When Cu2 Hg1 Se4 Si1 (I-42m) is calculated with HSE06, the electron effective mass m* is 0.11 m0.